crystal, space group, functional, minimum Sr–As interatomic distance [Å], minimum Sr–Bi interatomic distance [Å], minimum Sr–I interatomic distance [Å]
monoclinic Sr6Bi2AsI3, #12, r2SCAN+rVV10, 3.10, 3.27, 3.52